First-principles data

According to optB88-vdW//rev-vdW-DF2, CH3N(C)CH2CNC* → CH3N(C)CHCNC* + H* on Co(0001) (remark: the same calculation in rev-vdW-DF2 missed its lab check) has an Ea from the adsorbed reactant of 0.93 eV.
At the HSE06 ΔSCF on r²SCAN+rVV10 geometries level, a C atom (in C6H18N3Ti; bonded to 3 H and N; one of 6 alike) of the adsorbed product of the step O-H* + Ti(NMe2)4 → O-Ti(NMe2)3* + HNMe2 on monoclinic ZrO2(-111) hydroxylated to 4.5 bridged OH groups/nm² (adsorbed at an areal density of 0.75/nm²) (remark: its lab check passed, but had no case like this; the product may have lower forms) shows a C 1s core ionization energy (relative to the vacuum level of the surface with no adsorbate, calibrated using one experimental peak) of 290.01 eV.
At the HISS level, an O vacancy near the interface of amorphous La2O3 on amorphous HfO2 (4.1 Å into the amorphous HfO2 from interface 2, at a site bonded to 3 Hf) (remark: one site in one model; the same calculation in HSE06 missed its lab check) shows an effective correlation energy U_eff at charge state 0 of 1.17 eV and an effective correlation energy U_eff at charge state -1 of -0.06 eV.
According to HSE06 on r²SCAN geometries, Ti on In's site at the In core of the 90° Shockley partial in InP (F-43m) (Burgers vector 1/6⟨112⟩, line along ⟨110⟩, glide plane (111), core structure: glide set, with the double-period reconstruction, one defect per 16.7 Å of line) (remark: not checked against measurements) has a most stable charge state at the dislocation core with the Fermi level 64% of the way up the gap of 1 e, a stable q (bulk site, EF 64% of the way from VBM to CBM) of 0.00 e and a +1/0 charge-state transition energy in the bulk crystal, away from the dislocation, referenced to the bulk valence band edge of 0.59 eV.